## amorphous Si2N2O terminated with 1.7 NH2, 3.4 OH and 3.4 NH per nm², F atom (bonded to W; one of 6 alike) of intact adsorbed WF6, areal coverage of 0.85 per square nanometer
HSE06 ΔSCF on r²SCAN+rVV10 geometries results
remark: not checked against measurements; one small patch, and a learned potential made the glass; the surface is metastable, as it has a lower form; a bond of the surface opens; less sure, as electrons probably drifted into a level that the hole pulls down
chemical shift ΔE_b of the fluorine 1s binding energy relative to fluorine bonded to tungsten in WF6 vapour: -3.86 eV

## transition state for conversion of GeH4 and CH3CH2OH into GeH3OCH2CH3 and H2 by homogeneous vapor-phase protonolysis, reaction path with spin multiplicity 1
ωB97X-D3(BJ) results
length of the Ge-H bond being cleaved: 1.94 angstrom
Mayer bond order (MBO) of the Ge–H bond being broken: 0.48
length of the H-O bond being cleaved: 1.14 angstrom
Mayer bond order (MBO) of the H–O bond being broken: 0.51
forming Ge–O bond length: 2.00 angstrom
Mayer bond order (MBO) of the Ge–O bond being formed: 0.52

## an O vacancy near the interface of amorphous ZrO2 on amorphous SiO2, 4.0 Å into the amorphous ZrO2 from interface 2, at a site bonded to 3 Zr
HSE06 results
remark: one site in one model; a nearby site is lower; a lower state of another sort isn't counted; a lower structure may be missing; this method missed its lab check
(+2/+1) charge transition level above the VBM of amorphous ZrO2: 2.99 eV
separation between the amorphous ZrO2 conduction-band edge and the +2/+1 trap level, E_C − E_t: 2.07 eV
(+2/+1) charge transition level above the VBM of amorphous SiO2: 3.52 eV
separation between the amorphous SiO2 conduction-band edge and the +2/+1 trap level, E_C − E_t: 3.96 eV

## Si(SiH3)2F-H + ClO⁻ reaction (aqueous Si-H oxidation, cluster model of Si), 3 additional explicit water molecules, 1 M etchant, stepwise oxidation
DLPNO-CCSD(T)/CBS//B3LYP-D4 plus ωB97M-V/SMD solvation results
remark: this method missed its lab check; only the oxidant's O transfer was searched, and its Cl transfer may be much faster
ΔG‡(25 °C, largest rise from reactants or any earlier minimum): 49.2 kJ mol⁻¹
log10 of the Eyring rate constant per bond (s⁻¹) at 25 °C and 1 M etchant: 4.2

## (100)-oriented Si0.5Ge0.5 with a 2×1 surface whose dimer atoms each carry one H, etch step (*GeH)(*Si)2SiH + H(g) → (*Si)2SiH2 + *GeH• (H• breaking the Si-Ge dimer bond, from the Si side), at a site with one Si that starts bonded to H at 1.49, Si at 2.35, Si at 2.36 and Ge at 2.46 Å, whose 2.46 Å bond breaks, 1.22 nm² cell
r²SCAN+rVV10 results
remark: one random arrangement of the alloy
zero-point energy correction to the reaction energy relative to the separated reactants: 0.17 eV

## Ti2N (P42/mnm), Zn on Ti's site
PBEsol on r²SCAN geometries results
remark: not checked against measurements
defect formation energy of dissolved Zn, chemical potentials fixed by bulk Zn and bulk Ti: 3.22 eV

## clean W(110) single-crystal surface, ordered monolayer of the carboxylic acid C13H23F3O2 (R-COOH → RCOO* + ½ H2, R = 12,12,12-trifluorododecyl)
optB88-vdW on rev-vdW-DF2 geometries results
remark: not checked against measurements; a small difference, which magnifies errors; at one density or more, a carboxylate has bent over, and binds through its carbon too
reaction energy per additional molecule as coverage goes from 3.54 to 4.04 nm⁻² (negative if favourable): -2.5 eV
reaction energy per additional molecule as coverage goes from 4.04 to 4.72 nm⁻² (negative if favourable): -4.0 eV

## monoclinic hafnium oxide, V_O–C_O, O sites with 4 Hf ligands, mean bond length 2.20 Å, and 3 Hf ligands, mean bond length 2.08 Å, net spin moment 0 μB when the charge is 0 and 1 μB when it is -1
HISS results
remark: such values missed their lab check
photon energy of vertical emission on electron capture at charge 0, if radiative: 0.29 eV
vertical optical ionization energy, electron to the conduction band, initial charge state -1: 2.55 eV

## aqueous oxidation of the Si-B bond of SiH2(OH)-BH3⁻ (a cluster model of boron-doped silicon) by H2SO5, 3 extra waters included explicitly, relative to the preassociated etchant at 1 M, multistep oxidation path
ωB97M-V/SMD//B3LYP-D4 results
remark: this method missed its lab check; in ωB97M-V/SMD it lies below a neighboring minimum, so is no barrier from that side
relative Gibbs energy of the third transition state (hydrogen transfer, 25 °C, separated reactants = 0): -4.0 kJ mol⁻¹

## [VOF(OH)2(H2O)]⁻ in aqueous solution, distorted trigonal bipyramidal, doublet
ωB97M-V/SMD//B3LYP-D4 with no outer waters results
HOMO energy: -9.000 eV
E_LUMO (possibly a diffuse state): 0.812 eV
continuum solvation energy: -319.5 kJ mol⁻¹
μ (center-of-mass origin): 6.68 D

## amorphous In-Zn oxide (In:Zn = 2:1), In atom (with a share of the trapped electrons; neighbours O at 2.14, 2.16 and 2.16 Å; H at 2.01 Å; nearest metal Zn at 2.76 Å; 1.71 Å from the defect) at an O vacancy holding one H (charge -1; as H on metal; the missing O was bonded to 4 In; nearest metals In at 1.7 Å, In at 2.4 Å, In at 2.5 Å, In at 2.5 Å and Zn at 2.8 Å)
r2SCAN results
remark: not checked against measurements; a learned potential made the glass; it may ionize in a larger cell; metals trap two of the electrons, and in HSE06 such forms are almost never as stable as charge +1; includes a lasting rearrangement of the glass; without the cell's charged background, about 0.2 eV higher per unit of positive charge; with the core hole its sign may differ
initial-state chemical shift of the In 1s binding energy from its mean in the defect-free film: 0.27 eV
In 1s BE shift (initial state only, same atom, defective minus pristine): 0.51 eV

## the second transition state in the aqueous cleavage of the Si-N bond of Si(CH3)(NH2)2-NHSiH3 (a cluster model of SiCN) by H3PO4 with H3O⁺, 3 further explicit waters, etchant at 1 mol/L, its parts already together, associative path; at this point: H transfer
B3LYP-D4/C-PCM results
interatomic distance r(Si-N) for the bond to the departing group: 1.795 angstrom
magnitude of the unstable-mode frequency: 972 cm⁻¹

## α-cristobalite SiO2(101) with 4.9 single silanols per nm², band of the bend of OH bonded to Si (mixed with the Si-O stretch of OH bonded to Si; motion of the slab's own bonds; one mode per cell) at the reacting site before the step O-H* + Hf(MeCp)2Me(OMe) → O-Hf(MeCp)2Me* + MeOH, 1.6 nm² cell
r²SCAN+rVV10 results
contrib. of named motion to band: 63 %

## the reaction Al(N(CH3)2)2(EtCp)* → Al(N(CH3)2)(EtCp)* + N(CH3)2* on Al-terminated RuAl(100)
harmonic transition-state theory on optB88-vdW//rev-vdW-DF2 results
remark: the same calculation in rev-vdW-DF2 missed its lab check on barriers; an adsorbate's ring lies on the surface, and has nearly left its metal
log10 of the forward rate coefficient in s⁻¹ at 200 °C: 4.5
log10 of the forward rate coefficient in s⁻¹ at 300 °C: 6.1
log10 of the forward rate coefficient in s⁻¹ at 400 °C: 7.2

## Al(acac)Cl adsorbed on Al/Cu-terminated η2-CuAl(001) (axes b < c < a), acac: acetylacetonate
rev-vdW-DF2 results
longest carbon-oxygen bond length in the adsorbate: 1.51 angstrom
aluminum–chlorine bond length in the adsorbate: 2.12 angstrom

## amorphous In-Ga-Zn-O (In:Ga:Zn = 1:4:1), O atom (bonded to 3 Ga; to 4 Ga without the defect; 3.89 Å from the defect) at interstitial H (charge -1; as H on metal; nearest metals Ga at 1.6 Å, Zn at 2.4 Å, Ga at 2.8 Å, Zn at 2.9 Å and Ga at 3.0 Å)
HSE06 on r²SCAN geometries results
remark: such values missed their lab check; a learned potential made the glass; usually not the lowest form at this charge
¹⁷O C_Q: -4.39 MHz

## wurtzite aluminum nitride (P63mc), H_i–Li_Al, charge -1, C3v symmetry, local vibrational mode: the highest of 2, mainly a stretch of N-H
RPBE at r²SCAN's lattice results
harmonic vibrational frequency: 3527 cm⁻¹

## single H adatom on the Rh(110) surface
RPBE results
remark: not checked against measurements
energy change on adsorbing an isolated atom on the surface (negative if bound): -2.601 eV

## β-Si3N4 (P63/m), Nb on Si's site, charge -1, spin 1, about Cs symmetry
r²SCAN on HSE06 geometries results
N↑ − N↓ summed over all N atoms: 0.44 electrons
N↑ − N↓ summed over all Nb atoms: 1.35 electrons
N↑ − N↓ summed over all Si atoms: 0.21 electrons

## nearest-neighbor Cl_S–Cl_S pair on opposite sides of a free-standing 2H-WS2 monolayer
rev-vdW-DF2 results
lowest-energy charge state for a mid-gap Fermi level: 0.00 e

## trinickel silicide (Pm-3m), vacancy-assisted yttrium migration, Ni-site substitutional–vacancy pair, vacancy also on the Ni site
RPBE on r²SCAN geometries results
remark: not checked against measurements; activation energies built on it missed their lab check
barrier to long-range 3D migration: 1.83 eV
highest saddle-point energy for solute jumps, relative to the most stable solute–vacancy pair: 1.83 eV

## SiH2* → SiH* + H* on Ir(100)
r²SCAN+rVV10//rev-vdW-DF2 results
remark: not checked against measurements
surface reaction energy ΔE, each adsorbate in its own cell: -1.97 eV

## monoclinic zirconia, Nb_Zr–F_O, charge 0, spin 1, on the O site with 3 Zr at a mean 2.09 Å, about C1 symmetry, nucleus: F with 2 Zr at 2.15 to 2.26 Å and 1 Nb at 2.22 Å, part of the defect, 2.22 Å from the atom with the most spin
HSE06 results
atomic spin population (Voronoi partitioning): 0.057 electrons
spin-up minus spin-down p occupation in the atom's PAW sphere: 0.007 electrons

## IGZO (P2/m), Li_Zn–Al_Zn, ordered cation arrangement, net magnetization 1 μB (q = +1), 0 μB (q = 0)
DD-r²SCAN results
remark: such barriers missed their lab check, and real ones can be far lower
classical barrier to electron trapping by the defect in charge state +1, from configuration-coordinate curves: 0.72 eV